Computed values

An O atom (bonded to 1 In and 3 Zn; 4.00 Å from the defect) at interstitial H (charge -1; as a hydroxyl; nearest metals Zn at 2.3 Å, Zn at 2.5 Å, Zn at 2.5 Å, Zn at 2.5 Å and In at 2.8 Å) in amorphous In-Zn oxide (In:Zn = 1:5) was studied in LAK on r2SCAN geometries (remark: such values missed their lab check; a learned potential made the glass; it may ionize in a larger cell; metals trap two of the electrons, and in HSE06 such forms are almost never as stable as charge +1; includes a lasting rearrangement of the glass), where its nuclear quadrupole coupling constant C_Q of ¹⁷O equals -1.72 MHz. Within PBEsol, rutile TiO2 with 1 In for Ti and 1 interstitial H in 16 formula units (lowest arrangement found, stress-free, space group P1, the ideal rutile cell's axes a ≤ b) (remark: not checked against measurements; the rutile cell can't hold a distortion that may lower it; undoped rutile TiO2 comes out much too soft; includes local shifts around the defects) is found to have an average polar shift of Ti in the a direction of 0.023 Å, a mean Ti polar displacement along the b axis of 0.016 Å and a c component of the average Ti polar displacement of 0.031 Å. Within r2SCAN, platinum diffusion via vacancies in orthorhombic zirconium disilicide in Cmcm (replacing Zr, paired with a vacancy on the Zr sublattice, axis lengths c < a < b, element-rich limits from the pure elements or spontaneous vacancy formation, ignoring other compounds) (remark: this method missed its lab check; diffusion in real samples may be far faster) is found to have an E_a for diffusion, equilibrium c_v, Zr-rich of 6.53 eV and an E_a for diffusion, equilibrium c_v, Si-rich of 4.94 eV. Os on Cd's site in zinc-blende CdTe in F-43m (net spin 2 μB at charge 0 and 3 μB at charge -1) was studied in DD-r2SCAN + one-dimensional multiphonon theory with HSE06 coupling (remark: the spin is unsure; a lower electronic state was found; such values missed their lab check badly, and real capture can be far faster), where its direct NMP electron capture cross section, 300 K, charge state 0 equals 3.1e-16 cm². Within PBEsol, molybdenum as a solute on the (110) face of cubic wolfram in Im-3m (unreconstructed vicinal (5 4 -1) surface, steps along [1-11], terrace width 11.6 Å, one Mo per 8.2 Å of step length, Mo substituting for a step-edge W atom) is found to have a height h above the ideal (unrelaxed) step edge of -0.15 Å, a lateral distance from the unrelaxed step edge (positive towards the lower terrace) of -0.12 Å and a nearest Mo–W separation of 2.54 Å. the aqueous cleavage of the P-O bond of PO(OH)2-OPO(OH)2 (a cluster model of phosphosilicate glass) by H3PO4 (3 further explicit waters, etchant at 1 mol/L, an alternative to the lowest path found, associative path) was studied in ωB97M-V/C-PCM//B3LYP-D4 (remark: this method missed its lab check), where its activation free energy at 25 °C (largest rise from the reactants or any earlier minimum) equals 107.6 kJ mol⁻¹. Zinc replacing hafnium (Zn_Hf) in ordered Hf0.5Zr0.5O2 in Pc (polar orthorhombic phase, Hf and Zr in alternate (001) planes, charge -1, spin 1/2, about C1 symmetry, nucleus: O with 2 Zr at 2.05 to 2.14 Å and 1 Hf at 2.15 Å, 2.77 Å from the atom with the most spin) was studied in r2SCAN on HSE06 geometries (remark: this charge is never the stable one), where its nuclear quadrupole coupling constant of ¹⁷O equals 2.10 MHz and its Voronoi spin population of the atom equals 0.027 electrons. Within binary-encounter-Bethe (BEB) theory on G0W0 levels//ωB97X-D3(BJ), gaseous BF3 (name: boron trifluoride) (remark: not checked against measurements) is found to have a total electron-impact ionization cross section at 20 eV of 0.346 Å², a total electron-impact ionization cross section at 30 eV of 1.80 Å², a total electron-impact ionization cross section at 50 eV of 3.52 Å², a total electron-impact ionization cross section at 70 eV of 4.31 Å², a total electron-impact ionization cross section at 100 eV of 4.72 Å² and a total electron-impact ionization cross section at 200 eV of 4.45 Å². Within HSE06 on r2SCAN geometries, an H atom (of a hydroxyl; nearest O at 0.992 and 1.64 Å; its O has Ga at 1.92 Å (which has 4 O), Zn at 2.04 Å (4 O), Zn at 2.43 Å (5 O)) at interstitial H (charge -1; as a hydroxyl; nearest metals Zn at 2.3 Å, Ga at 2.4 Å, Ga at 2.5 Å, Ga at 2.7 Å and Ga at 2.8 Å) in amorphous GaZnO_x (Ga/Zn = 2/1) (remark: such values missed their lab check, which had only other elements; a learned potential made the glass; metals trap two of the electrons; includes a lasting rearrangement of the glass) is found to have a ²H quadrupole coupling C_Q (eQV_zz/h) of 0.207 MHz and a η_Q of 0.13. The band of the rock of CH3 bonded to Si (mixed with the motion of the slab's own bonds; the 3rd highest in wavenumber of 3 such; one mode per cell) at the reacting site after the step O-H* + SiMe3Cl → O-SiMe3* + HCl on amorphous SiO2 with 4.1 OH per nm² (1.5 nm² cell) was studied in rev-vdW-DF2 (remark: such values missed their lab check in r2SCAN+rVV10; one small patch, and a learned potential made the glass; the product may have lower forms; less sure, as it couples to atoms that were held), where its ω_harm equals 646 cm-1. the gas-phase dissociation P(OH)(OiPr)2⁻ (in loosely held pieces) → P(OH)(OiPr)⁻ (as loosely held pieces) + OiPr was studied in ωB97M-V//ωB97X-D3(BJ) (remark: not checked against measurements; a ground state's spin is unsure), where its ΔE_diss(0 K) equals 3.60 eV. an As vacancy in the interface region of Al2O3 on As-terminated In0.5Ga0.5As(001) (9.7 Å into the In0.5Ga0.5As from interface 1, the upper As-terminated (001) face of In0.5Ga0.5As against Al2O3, site bonded to 2 Ga + 2 In) was studied in HSE06 (remark: one site in one model; not converged with the cell's size; this method missed its lab check), where its effective U for charge state 0 equals -0.10 eV and its effective U for charge state -1 equals 0.48 eV. In substituting for Ni in amorphous Ni50Zr50 (sample mean, one value per site) was studied in r2SCAN (remark: not checked against measurements; a learned potential made the glass; only 1 site gave a value; sites were chosen for an easy hop of the host's atom), where its E_b(solute–V_Ni), neighbouring pair, positive for attraction equals 0.22 eV and its vacancy-mediated migration barrier into an adjacent Ni vacancy equals 0.33 eV. Within r2SCAN, carbon substituting for oxygen together with added hydrogen near the amorphous SiO2/amorphous InGaZnO4 interface (in the amorphous InGaZnO4, 2.5 Å away from interface 2) (remark: one site in one model; shallow levels aren't counted; the passivant doesn't stay bonded at the defect; includes a wider rearrangement of the stack; its depth differs with its charge) is found to have an energetically favored charge state with the Fermi level at the top of the valence band of amorphous InGaZnO4 of 7 e and a q(E_F = E_CBM), a-InGaZnO4 of 5 e. Interstitial Pt in V2AlC in P63/mmc was studied in optB86b-vdW on r2SCAN geometries (remark: not checked against measurements), where its solution energy of Pt relative to bulk Pt equals 1.64 eV. The tellurium recoil atom in diantimony tritelluride (tetradymite structure, recoil atom with 6 Sb bonds, 140-atom supercell at 0 K, r2SCAN+rVV10 equilibrium lattice, kicked along [0.61 -1 0.39 -0.08], 37° off the nearest bond, line of flight 1.6 Å from the Te atom 4.0 Å ahead, one trajectory, recoil energy 20.6 eV) was studied in r2SCAN (remark: not checked against measurements), where its max. PE over trajectory frames (perfect lattice taken as zero) equals 15.52 eV. gaseous Ge(OH)(dmap) (name: (1-dimethylamino-2-propoxo)(hydroxo)germanium) was studied in G0W0@ωB97X-D3(BJ)//ωB97X-D3(BJ), where its electron binding energy of occupied level 1, numbered downward from the highest with degenerate levels taken together equals 8.4 eV, its electron binding energy of occupied level 2, numbered downward from the highest with degenerate levels taken together equals 9.6 eV, its electron binding energy of occupied level 3, numbered downward from the highest with degenerate levels taken together equals 10.1 eV, its electron binding energy of occupied level 4, numbered downward from the highest with degenerate levels taken together equals 10.7 eV, its electron binding energy of occupied level 5, numbered downward from the highest with degenerate levels taken together equals 11.3 eV and its electron binding energy of occupied level 6, numbered downward from the highest with degenerate levels taken together equals 12.7 eV. bond cleavage in HCOOH* to yield COOH* and H* on Rh(211) with an acetylacetonate adlayer of 1.7 ligands nm⁻² (1.78 nm² cell, acac: acetylacetonate) was studied in harmonic transition-state theory on rev-vdW-DF2 (remark: this method missed its lab check on clean surfaces' barriers; no saddle, as the path falls straight to the products), where its log10 of the forward rate constant in s⁻¹ at 200 °C equals 11.3, its log10 of the forward rate constant in s⁻¹ at 300 °C equals 11.5, its log10 of the forward rate constant in s⁻¹ at 400 °C equals 11.6 and its log10 of the backward rate constant in site⁻¹ s⁻¹ at 300 °C and unit coverages equals 3.2. Within r2SCAN molecular dynamics, a recoiling Ga atom in InGaAs2 (CuAu-ordered zinc blende structure, bonded to 4 As, 144-atom cell at 0 K, kicked along [0.79 -1 -0.08], 30° from pointing at a bonded neighbour, on a line that passes 0.6 Å from the Ga atom 4.1 Å ahead) is found to have a max. PKA displacement (E_PKA = 6.91 eV) of 2.19 Å, a max. PKA displacement (E_PKA = 8.29 eV) of 2.59 Å, a max. PKA displacement (E_PKA = 9.95 eV) of 3.05 Å, a max. PKA displacement (E_PKA = 11.9 eV) of 3.86 Å, a max. PKA displacement (E_PKA = 13.1 eV) of 4.35 Å and a max. PKA displacement (E_PKA = 14.3 eV) of 5.42 Å. Within r2SCAN, gallium replacing zirconium adjacent to lanthanum replacing zirconium (Ga_Zr–La_Zr) in m-zirconium(IV) oxide (charge -2, atom: O with 3 Zr at 2.03 to 2.13 Å, 2.9 Å from the defect) is found to have an O Bader charge q (ground state) of -1.30 e and a Δq_Bader(O) relative to the pristine bulk of 0.06 e. The reaction O-H* + (O)2Zr(C5H5)(NMe2)* → (O)3Zr(C5H5)* + HNMe2 (later ligand exchange; following O-H* + ZrCp(NMe2)3 → O-Zr(C5H5)(NMe2)2* + HNMe2 and then O-H* + O-Zr(C5H5)(NMe2)2* → (O)2Zr(C5H5)(NMe2)* + HNMe2; the grafted Zr is bonded to three O of the surface) on (001) surface of monoclinic HfO2, hydroxylated with 7.6 bridging OH per nm² (lateral cell size 1.06 nm²) was studied in r2SCAN+rVV10, where its ZPVE correction to the barrier equals -0.14 eV and its ZPE correction to the reaction energy, to the separated products equals -0.04 eV. zinc-blende-type GaN alloyed with Li and Si at cation fractions of 8.33% and 16.7%, respectively (fully relaxed, single Ga36Si8Li4N48 SQS) was studied in LDA (remark: not checked against measurements), where its relative energy (wurtzite phase = 0) equals 51.0 meV per formula unit. Within ωB97M(2) with measured sublimation enthalpies and rev-vdW-DF2's formation energy of the solid, MoCl5(g) + (9/2) SiH4(g) = MoSi2(s) + (5/2) SiCl2(g) + 9 H2(g) (remark: the same calculation in ωB97M-V missed its lab check) is found to have an enthalpy of reaction at 298 K of -2.53 eV. a V_S–2H complex near the a-Al2O3/monolayer MoS2 interface (interface 1, 1.5 Å deep in the monolayer MoS2) was studied in TASK (remark: one site in one model; the same calculation in HSE06 missed its lab check), where its thermodynamic charge transition level ε(+2/+1) relative to the valence band maximum of monolayer MoS2 equals 0.73 eV and its thermodynamic charge transition level ε(+1/0) relative to the valence band maximum of monolayer MoS2 equals 1.24 eV. A surface Ti atom (bonded to 5 O and H; 0.9 Å below the adsorbate-free surface's top heavy atom) beside intact adsorbed trisilylamine on pristine (101) facet of anatase TiO2 (surface concentration Γ = 0.86 nm⁻²) was studied in r2SCAN on r2SCAN+rVV10 geometries (remark: at best metastable, as a reacted form is lower), where its ground-state QTAIM charge of Ti equals 2.26 e. The reaction Cl* + H* → HCl(g) (recombinative desorption) at two top atoms that face each other across a trough (Ga-Cl and N-H) on otherwise adsorbate-free GaN(10-10) surface (lateral cell area of 1.32 nm²) was studied in HSE06-D3(BJ)//r2SCAN+rVV10 (remark: not checked against measurements), where its reaction energy to the separated products equals 2.95 eV. A Ga atom (bonded to 4 O; 2.32 Å from the defect) at an O vacancy (charge +2; the missing O was bonded to 1 In, 1 Ga and 1 Zn; nearest metals In at 2.2 Å, Ga at 2.3 Å, Zn at 2.4 Å, Zn at 3.2 Å and Zn at 3.3 Å) in amorphous oxide with a metal composition of In:Ga:Zn = 1:1:2 was studied in r2SCAN (remark: not checked against measurements; a learned potential made the glass; without the cell's charged background, about 0.2 eV higher per unit of positive charge; with the core hole its sign may differ), where its Ga 1s XPS binding energy shift (initial-state approximation) referenced to the mean of all Ga sites in the defect-free film equals 0.42 eV and its initial-state Ga 1s core-level shift (CLS) from the same atom's binding energy in the pristine structure equals 0.60 eV. an isolated Zr adatom at the B-type step (triangular microfacet) on Pd(111) was studied in transition-state theory on r2SCAN+rVV10 with PBEsol's prefactor (remark: this method missed its lab check on barriers; the adatom is metastable, as it's lower once it enters or rearranges the surface; the program warned about an electronic state; the slab's magnetism may be an artefact; only a scale, as the barrier is under 3 kT), where its terrace hopping rate per path at 100 °C equals 1.8e+11 s⁻¹, its terrace hopping rate per path at 250 °C equals 4e+11 s⁻¹ and its terrace hopping rate per path at 400 °C equals 6.2e+11 s⁻¹. Chlorine replacing carbon adjacent to vanadium replacing silicon in 4H-carborundum (on h-site C and h-site Si, spin moment 2 μB for charge 0 and 3 μB for charge -1, metastable state at charge 0) was studied in DD-r2SCAN (remark: the spin is unsure; depends on the cell's size; such values missed their lab check), where its Franck–Condon relaxation energy in charge state 0 after a vertical transition from charge state -1 equals 0.54 eV, its Huang–Rhys factor S for relaxation in charge state 0 from the geometry of charge state -1 equals 8.6, its effective phonon energy ħΩ in charge state 0, along the 0/-1 configuration coordinate equals 57 meV, its Franck–Condon relaxation energy in charge state -1 after a vertical transition from charge state 0 equals 0.38 eV, its Huang–Rhys factor S for relaxation in charge state -1 from the geometry of charge state 0 equals 5.9 and its effective phonon energy ħΩ in charge state -1, along the 0/-1 configuration coordinate equals 57 meV. intermediate 2 for H2O2 oxidation of the Si-Sn bond of SiF3-SnH3 (SiGeSn cluster model) in aqueous solution (3 further explicit waters, etchant at 1 mol/L, multistep oxidation; at this point: adduct) was studied in B3LYP-D4/C-PCM, where its Si(central)–Sn(leaving) bond length equals 2.637 Å. Within PBEsol on HSE06 geometries, interstitial H (charge -1; 0.6 Å into the amorphous SiO2 from the SiO2/HfO2 interface nearest the channel's lower face; nearest its centre are H at 0.0 Å, Hf at 2.0 Å and O at 2.2 Å) in a stack of HfO2-on-SiO2 dielectric stack on the (110) surface of silicon (remark: atoms' shifts narrowly missed their lab check; one small model of the interface) is found to have an initial-state Hf 4f BE with the defect minus that without it, for one atom 2.0 Å from the defect center of -0.43 eV, an initial-state O 1s BE with the defect minus that without it, for one atom 2.2 Å from the defect center of -0.06 eV, an initial-state Hf 4f BE with the defect minus that without it, for one atom 2.3 Å from the defect center of -0.22 eV, an initial-state O 1s BE with the defect minus that without it, for one atom 2.3 Å from the defect center of -0.75 eV, an initial-state O 1s BE with the defect minus that without it, for one atom 2.7 Å from the defect center of -0.33 eV and an initial-state Si 2p BE with the defect minus that without it, for one atom 2.8 Å from the defect center of -0.42 eV. Within G0W0@ωB97X-D3(BJ)//ωB97X-D3(BJ), gaseous SePh2 (name: diphenylselenium) is found to have an electron binding energy of occupied level 1, numbered downward from the highest with degenerate levels taken together of 7.8 eV, an electron binding energy of occupied level 2, numbered downward from the highest with degenerate levels taken together of 9.3 eV, an electron binding energy of occupied level 3, numbered downward from the highest with degenerate levels taken together of 9.4 eV, an electron binding energy of occupied level 4, numbered downward from the highest with degenerate levels taken together of 9.9 eV, an electron binding energy of occupied level 5, numbered downward from the highest with degenerate levels taken together of 11.0 eV and an electron binding energy of occupied level 6, numbered downward from the highest with degenerate levels taken together of 11.7 eV.